HSE run on PtNi4 (I4/m), (110) surface, 8.0 Å film finished: electronic density of states near the Fermi level (within about 0.2 eV) = 0.177 states/eV per atom, spin polarization P close to the Fermi level = 26.41 %, largest atomic spin magnetic moment = 1.168 μ_B
GGA-PBEsol run on Nb5TiC6 (C2/m), (010) surface, 14.1 Å film finished: electronic density of states near the Fermi level (within about 0.2 eV) = 0.361 states/eV per atom